Simulation summary

1. SrAg2 [Imma]: DFT-r2SCAN electronic density of states near the Fermi level (within about 0.2 eV) 0.338 states/eV per atom